First-principles data

According to MVS, Sc_Hf in Hf2 Rh1 V3 (R-3m) (substituted fraction x = 1/8) (remark: doubtful: the average over energy may be far from the value at the Fermi level itself, and can even change the other way) has a DOS near EF (about ±0.4 eV) of 0.840 states/eV per atom.
According to HISS, Ga_Zn in In1 Sn1 Zn1 (F-43m) (substituted fraction x = 1/8) has a DOS near EF (about ±0.4 eV) of 0.386 states/eV per atom.
According to vdW-DF3-opt1, Ga4 Pd6 Y1 (P-6m2) has a DOS near EF (about ±0.4 eV) of 0.409 states/eV per atom.
According to r2SCAN+SOC, Va_C (q = 0) (site 1 of 3) in C5 Hf4 Nb1 (C2/m) (supercell of 30 atoms) has a DOS near EF (about ±0.4 eV) of 0.214 states/eV per atom.
According to r2SCAN+SOC, P_C (site 1 of 3) in C1 Hf1 N1 Zr1 (P3m1) (doped with 8.33% phosphorus) has a DOS near EF (about ±0.4 eV) of 0.247 states/eV per atom.
According to DFT-PBEsol, Al substituting for Ge in Cr2CoGe (F-43m) (1 in 8) (remark: doubtful) has a DOS near EF (about ±0.4 eV) of 0.969 states/eV per atom, a spin polarisation near the Fermi level of 66.27 %, a net spin magnetic moment per cell of 7.335 Bohr magnetons and a maximum site-projected spin moment of 1.619 Bohr magnetons.
At the BLYP level, Mn1 Pd4 Pt1 (C2/m) (remark: not the ground state) shows a DOS near EF (about ±0.4 eV) of 1.119 states/eV per atom, a spin polarisation near the Fermi level of 17.97 % and a maximum site-projected spin moment of 3.883 Bohr magnetons.
According to DFT-HSE06, Sc_Ga in D03 Fe3Ga (Fm-3m) (doped with 25% scandium) has a DOS near EF (about ±0.4 eV) of 0.426 states/eV per atom, a spin polarisation near the Fermi level of -41.08 %, a net spin magnetic moment per cell of 31.54 Bohr magnetons and a maximum site-projected spin moment of 2.985 Bohr magnetons.
At the DFT-PBEsol level, Ga substituting for V in Fr2VBr6 (Fm-3m) (1 in 4) shows a DOS near EF (about ±0.4 eV) of 0.450 states/eV per atom, a spin polarisation near the Fermi level of 71.28 %, a net spin magnetic moment per cell of 1.999 Bohr magnetons and a maximum site-projected spin moment of 0.767 Bohr magnetons.
According to DFT-HSE06, Ge_Cu in eta-Ti4Cu2O (substituted fraction x = 1/8) has a DOS near EF (about ±0.4 eV) of 0.374 states/eV per atom, a spin polarisation near the Fermi level of -11.59 %, a net spin magnetic moment per cell of 5.813 Bohr magnetons and a maximum site-projected spin moment of 0.576 Bohr magnetons.
According to DFT-r2SCAN, Ge2 Nb1 Si4 W2 (Fmm2) has a DOS near EF (about ±0.4 eV) of 0.249 states/eV per atom.
According to DFT-r2SCAN, Ge4 Pd2 Pt1 (P-1) has a DOS near EF (about ±0.4 eV) of 0.333 states/eV per atom.
According to r2SCAN+SOC, Au_Pd (q = 0) (site 1 of 6) in Au1 In4 Pd15 (P4/mmm) (supercell of 40 atoms) has a DOS near EF (about ±0.4 eV) of 0.709 states/eV per atom.
According to DFT-HSE06, Ga_i (q = 0) in Ga1 In5 S8 (I-4) (supercell of 28 atoms) has a DOS near EF (about ±0.4 eV) of 0.133 states/eV per atom.
According to DFT-HSE06, Fe_Mo (site 3 of 4) in C3 Hf2 Mo2 Si1 (P3m1) (doped with 25% iron) has a DOS near EF (about ±0.4 eV) of 0.277 states/eV per atom.
At the DFT-PBEsol level, Va_Nb (q = 0) in Mn2 Nb1 (P63/mmc) (supercell of 36 atoms) shows a DOS near EF (about ±0.4 eV) of 1.366 states/eV per atom.